Formula, System, Functional, Remark, Smallest bond length d(Zr–O) [Å], Distance from Zr to its farthest bonded O neighbor [Å], Interatomic distance of the Zr-N bond (substrate to adsorbate) [Å]
bare (-111) surface of monoclinic ZrO2, "surface Zr atom (bonded to 6 O, and to N of the adsorbate; 1.2 Å below the adsorbate-free surface's top heavy atom) beside reacted Ta(NtBu)(NEt2)3 (split into C12H29N3Ta (on O and Zr) and C4H10N (on Zr)), surface concentration Γ = 0.56 nm⁻²", r2SCAN+rVV10, other products may be lower, 2.11, 2.41, 2.16